Calculations on interstitial N in the subsurface of Si-terminated tetragonal WSi2(112) (nitrogen overlayer of 4.8 atoms/nm² (4 per cell), most loosely bound atom at its most stable interstitial site within a depth of 2.15 Å, others left adsorbed) with rev-vdW-DF2 yield a height of N above the clean surface's top atoms of -1.03 Å, a distance from N to the nearest Si of 1.76 Å, a distance from N to the nearest W of 2.20 Å, a distance from N to the nearest other N of the layer of 2.61 Å and a Bader charge of N of -1.95 e. Calculations on an interstitial nitrogen impurity just beneath the (100) face of rhodium (weakest-bound N at 10.4 atoms/nm² (6/cell), most stable site at 2.15–4.3 Å depth, others still adsorbed) with rev-vdW-DF2 yield a height of N above the clean surface's top atoms of -1.90 Å, a distance from N to the nearest Rh of 1.93 Å, a distance from N to the nearest other N of the layer of 2.85 Å and a Bader charge of N of -0.76 e.